With DFT (r2SCAN), we obtain for the (010) face of AgCdAlTe<sub>3</sub> (Cm, No. 8) (6.6 Å thick film) a calculated smallest direct gap of 1.490 eV.
Calculations on the (100) face of KNa<sub>2</sub>VO<sub>4</sub> (I-42m, No. 121) (8.6 Å thick film) with GW (G0W0@PBEsol) yield a calculated smallest direct gap of 6.347 eV.
With LAK, we obtain for the (100) face of Ca<sub>2</sub>MoO<sub>5</sub> (C2, No. 5) (4.3 Å thick film) a calculated smallest direct gap of 2.903 eV.
Calculations on the (010) face of Sc<sub>3</sub>AlN<sub>4</sub> (Pmmn, No. 59) (11.1 Å thick film) with vdW-DF-C09 yield a calculated smallest direct gap of 0.375 eV.
Calculations on the (100) face of CuHg<sub>2</sub>BS<sub>4</sub> (I-4, No. 82) (5.4 Å thick film) with HSE12+SOC yield a calculated smallest direct gap of 3.367 eV.
With hybrid DFT (HSE06), we obtain for Li<sub>3</sub>Ba<sub>2</sub>NbN<sub>4</sub> (C2/c, No. 15) a calculated smallest direct gap of 3.563 eV.
Calculations on the (100) face of germanium-III (11.9-Å-thick slab passivated with hydrogen) with DFT (r2SCAN) yield a calculated smallest direct gap of 1.308 eV.
With SCAN+rVV10, we obtain for CuSnSbSe<sub>3</sub> (P2<sub>1</sub>/m, No. 11) a calculated smallest direct gap of 0.607 eV.
Calculations on the (100) surface of LaCN2F (Cmcm) (5.8 Å film) with DFT (r2SCAN) yield a calculated smallest direct gap of 3.422 eV.
With r²SCAN+D3(BJ)-ATM, we obtain for the (010) face of In<sub>4</sub>GaAs<sub>4</sub>Sb (Cm, No. 8) (6.5 Å thick film) a calculated smallest direct gap of 0.927 eV.
With hybrid DFT (HSE06), we obtain for the (010) face of Ba<sub>4</sub>GeBr<sub>4</sub> (C2/m, No. 12) (9.5 Å thick film) a calculated smallest direct gap of 0.817 eV.
With sX-LDA, we obtain for GeSi5 (P2/c) a calculated smallest direct gap of 0.784 eV.